cleavage of the Zn–O bond of the Zn(OH)(H$_2$O)$_2$–OSn(OH)$_3$ cluster by HF in aqueous solution (model of In, Ga, Zn or Sn oxide, e.g. IGZO or ITO), 3 further explicit waters, etchant at 1 mol/L, a path on which the metal first binds the new group by ωB97M-V/C-PCM//B3LYP-D4 (remark: this method missed its lab check; includes the metal's uptake of water; the metal may hold too few waters; forms with a further bridge, which can be much lower, were left out) -> ΔG$_{RC}$ relative to isolated reactants (T = 25 °C) -122.4 kJ mol⁻¹, first transition-state free energy referenced to the reactants at infinite separation (zinc–fluorine bond formation, 25 °C) -112.1 kJ mol⁻¹, G$_{rel}$(TS2) at 25 °C (Zn–O bond rupture, isolated reactants = 0) -92.2 kJ mol⁻¹, ΔG$_{PC}$ relative to isolated reactants (T = 25 °C) -111.5 kJ mol⁻¹
amorphous SiO$_2$ surface carrying 4.1 × 10¹⁴ OH/cm², band of the Si-O stretch of OH bonded to Si (mixed with the motion of the slab's own bonds; the lower in wavenumber of 2 such; 4 modes per cell) at the reacting site before the step O-H* + SiMe3(OEt) → O-SiMe2(OEt)* + CH4, 1.5 nm² cell by r2SCAN+rVV10 (remark: not checked against measurements; one small patch, and a learned potential made the glass) -> per-cell infrared absorption intensity for light polarized normal to the surface 270 km/mol